First-principles data

Calculations on a sheet of W2MoS6 (+4.8% uniaxial strain along a shortest lattice vector) with HSE03 yield an ionisation energy of 6.1 eV.

With GGA-PBEsol, we obtain for a sheet of GaTe an ionisation energy of 5.3 eV.

With rev-vdW-DF2, we obtain for a 2D form of CaH4ZnO4 (in-plane εxx = εyy = -0.5%) an ionisation energy of 4.4 eV.

With GGA-PBEsol, we obtain for a 2D form of ScGe2SbS5 (in-plane εxx = εyy = +1.5%) (remark: doubtful) an ionisation energy of 6.5 eV.

With GGA-PBE, we obtain for a sheet of Sc2SeTe2 (remark: doubtful) an ionisation energy of 5.3 eV.

Calculations on a 2D form of GaS (gallium(II) sulfide) with r²SCAN yield an ionisation energy of 6.5 eV.

With GGA-PBE, we obtain for a 2D form of GaNbO2Se2 (remark: doubtful) an ionisation energy of 5.6 eV.

With DFT-LDA, we obtain for a 2D form of GeSb2Te4 (GST124) (uniaxial ε = +1% along the shortest lattice translation) (remark: doubtful) an ionisation energy of 4.8 eV.

With r²SCAN, we obtain for a 2D form of Sn2PtS4Se2 (in-plane εxx = εyy = +0.8%) an ionisation energy of 6.6 eV.

Calculations on a 2D form of As4Se3S3 (uniaxial ε = +1% along the shortest lattice translation) with HSE (remark: doubtful) yield an ionisation energy of 6.3 eV.

With DFT-LDA, we obtain for a 2D form of MoSeTe (remark: doubtful) an ionisation energy of 5.8 eV.

With revPBE, we obtain for a 2D form of MoO3 (molybdenum(VI) oxide) (in-plane εxx = εyy = -0.8%) an ionisation energy of 8.4 eV.

With SCAN, we obtain for a 2D form of NbOBrI (in-plane εxx = εyy = +3%) an ionisation energy of 5.5 eV.

With PW91, we obtain for a 2D form of CdI2 (cadmium iodide) (in-plane εxx = εyy = +2%) an ionisation energy of 6.6 eV.

With HSEsol, we obtain for a sheet of MoWS4 (+3% uniaxial strain in its plane, at right angles to a shortest lattice vector) an ionisation energy of 6.3 eV.

Calculations on a sheet of SnGeSb4Te8 with PBE+D3(BJ) (remark: doubtful: the k-points may have missed a band edge, or a crossing of bands) yield an ionisation energy of 4.8 eV.